Computed values

Q: What does LDA give for TaNb2Pd6Al3 (space group No. 65)?
A: The density of states within about 0.4 eV of the Fermi energy is 0.603 states/eV per atom.

Q: What does PBEsol give for TiMoCN (space group No. 174) (cell parameters taken from ZrMoCN)?
A: The density of states within about 0.4 eV of the Fermi energy is 0.477 states/eV per atom.

Task: estimate the r2SCAN+rVV10 result for HfNb5Au2 (space group No. 115).
Answer: density of states within about 0.4 eV of the Fermi energy 0.977 states/eV per atom and mixing energy relative to Nb3Au and Hf3Au in the Pm-3n structure -16.48 meV/atom

Q: What does LDA give for ScIn2S4 (space group No. 74)?
A: The density of states within about 0.4 eV of the Fermi energy is 0.411 states/eV per atom.

Q: What does HSE06 give for Ti2V2Mn (space group No. 139)?
A: The density of states within about 0.4 eV of the Fermi energy is 0.522 states/eV per atom.

Task: estimate the optB88-vdW result for TaNbCo4Al6 (space group I4/mmm) (+0.5% biaxial strain in the (100) plane).
Answer: density of states within about 0.4 eV of the Fermi energy 0.525 states/eV per atom

Task: estimate the r2SCAN+SOC result for Ca2PtAuP2 (space group No. 38).
Answer: density of states within about 0.4 eV of the Fermi energy 0.275 states/eV per atom

Task: estimate the AM05 result for W2AlGaS8 (space group No. 8).
Answer: density of states within about 0.4 eV of the Fermi energy 0.188 states/eV per atom

Task: estimate the PBEsol result for Ta2MoN3 (space group No. 155).
Answer: density of states within about 0.4 eV of the Fermi energy 0.362 states/eV per atom, Hill-averaged shear modulus GH 217.3 GPa, VRH-averaged elastic modulus E 544.3 GPa, maximum phonon frequency at Γ (simulation cell) 576.2 cm⁻¹, mixing energy relative to MoN and TaN in the P-6m2 structure -2.409 meV/atom and Poisson's ratio (Voigt–Reuss–Hill average) 0.252

Q: What does BEEF-vdW give for V2Te (space group No. 129)?
A: The density of states within about 0.4 eV of the Fermi energy is 0.871 states/eV per atom.

Q: What does HISS give for Pd2InF8 (space group C2/m) (-1% uniaxial strain along [010])?
A: The density of states within about 0.4 eV of the Fermi energy is 0.108 states/eV per atom, the energy relative to the unstrained structure is 0.625 meV/atom and the axial stress under uniaxial loading (tensile positive) is -1.440 GPa.

Q: What does OFR2 give for Ta2VN3 (space group Ima2)?
A: The density of states within about 0.4 eV of the Fermi energy is 0.245 states/eV per atom.

Task: estimate the r2SCAN result for W2V2Ge3Si5 (space group P4mm).
Answer: density of states within about 0.4 eV of the Fermi energy 0.307 states/eV per atom

Q: What does vdW-DF2 give for ordered BaSn0.5Ge0.5 (space group No. 5)?
A: The density of states within about 0.4 eV of the Fermi energy is 0.473 states/eV per atom.

Q: What does r2SCAN+SOC give for cubic Ti2C?
A: The density of states within about 0.4 eV of the Fermi energy is 0.495 states/eV per atom.

Task: estimate the PBEsol result for Hf3Rh6Zn2Ga (space group No. 71).
Answer: density of states within about 0.4 eV of the Fermi energy 0.456 states/eV per atom